Fe2Se [Cmcm] by r2SCAN+rVV10 → mean Bader basin volume (Fe) 12.0 Å³, mean Bader basin volume (Se) 26.2 Å³
CoCaSi3 [Cmmm] by r²SCAN → interband ε2 (0.5 eV) 49, interband ε2 (0.75 eV) 32, interband ε2 (1 eV) 20, interband ε2 (1.25 eV) 16, interband ε2 (1.5 eV) 12, interband ε2 (2 eV) 8.4
Nb5SiB2 [I4/mcm] by r²SCAN → interband ε2 (0.5 eV) 44, interband ε2 (0.75 eV) 46, interband ε2 (1 eV) 41, interband ε2 (1.25 eV) 33, interband ε2 (1.5 eV) 29, interband ε2 (2 eV) 22
CuRh2Si [P4/mmm] by r²SCAN → field gradient Vzz (Si) -1.36 ×10²¹ V/m², field gradient's asymmetry (Si) 0.00